DFT results

* amorphous Si3N4 with 4.3×10¹⁴ cm⁻² NH2 and 4.3×10¹⁴ cm⁻² NH, reaction [C2H3O2]* + MoO2Cl2 → Cl* + [C2H3O2]MoO2Cl at a full inhibitor layer of acetic acid (bound by AcOH + NH2* → C2H3O2* + NH3; 4.3 per nm²), less one molecule per cell,, 1.16 nm² cell, gas at 10 Pa: transition-state theory on ωB97M-V//r2SCAN+rVV10 (remark: not checked against measurements; from a constrained structure, not a true saddle; its edge-sharing tetrahedra may be unusually reactive; one patch of a glass that a learned potential made; the slab has a lower form; with estimated vibrations) decadic logarithm of the rate coefficient in s⁻¹ for reaction out of the adsorbed state at 400 °C -1.4
* methylated amorphous SiO2 with 2.8 × 10¹⁴ Si-CH3/cm² and 1.4 × 10¹⁴ OH/cm² (SiOCH model), reaction O-H* + HfCp(NMe2)3 → O-Hf(NMe2)3* + CpH (HfCp(NMe2)3 = (cyclopentadienyl)tris(dimethylamido)hafnium), 1.45 nm² cell, gas at 10 Pa: transition-state theory on ωB97M-V//r2SCAN+rVV10 (remark: r2SCAN+rVV10 missed its lab check on sticking probabilities; one patch of a glass that a learned potential made; the slab may have a lower form; with estimated vibrations) decadic logarithm of the rate coefficient in s⁻¹ for reaction out of the adsorbed state at 250 °C 0.7
* amorphous HfO2 with 6.7 OH per nm², reaction O-H* + Ru(EtCp)(NC4H4) → O-Ru(NC4H4)* + EtCpH (Ru(EtCp)(NC4H4) = (ethylcyclopentadienyl)(pyrrolyl)ruthenium), 1.19 nm² cell, gas at 10 Pa: transition-state theory on HSE06-D3(BJ)//r2SCAN+rVV10 (remark: r2SCAN+rVV10 missed its lab check on sticking probabilities; one patch of a glass that a learned potential made; with estimated vibrations) decadic logarithm of the rate coefficient in s⁻¹ for reaction out of the adsorbed state at 250 °C -13.4
* W(110) (clean surface), reaction [C7H5O]* + HfCp(NMe2)3 → NMe2* + [C7H5O]Hf(C5H5)(NMe2)2* (HfCp(NMe2)3 = (cyclopentadienyl)tris(dimethylamido)hafnium) at a full inhibitor layer of benzaldehyde (bound by benzaldehyde → C7H5O* + ½ H2; 2.0 per nm²), 1.48 nm² cell, gas at 10 Pa: transition-state theory on rev-vdW-DF2//r2SCAN+rVV10 (remark: not checked against measurements; with estimated vibrations) decadic logarithm of the rate coefficient in s⁻¹ for reaction out of the adsorbed state at 250 °C -7.9